Task: estimate the r2SCAN result for NdRh3Si2 [P6/mmm].
Answer: bulk elastic modulus 185 GPa

Task: estimate the r2SCAN result for CaHfO3 (calcium hafnium oxide) [No. 148].
Answer: bulk elastic modulus 142 GPa